Formula & Symmetry & Theory & B_0 [GPa] \\
\hline
Cs4RuO4 & C2/m & MACE-MPA-0 (machine-learned potential) & 24 \\
In2Ga2TeSe2S & Pm & r²SCAN+D3(BJ) & 26 \\
tetragonal Sr2PdAg & P4/mmm & DFT (PBEsol) & 40 \\
orthorhombic Sn2OFBr & Cmme & DFT (PBEsol) & 43 \\
MgCu6Zn6 & P6/mmm & DFT (PBEsol) & 115 \\
monoclinic La4Zr3ScBi2Sb2 & C2 & PET-OMat-S (machine-learned potential) & 64 \\
B5P2AsSb2 & Imm2 & PET-OMAD-S+D3(BJ) (machine-learned potential) & 137 \\
orthorhombic CsCaHClF & Pmmm & DFT (PBEsol) & 32 \\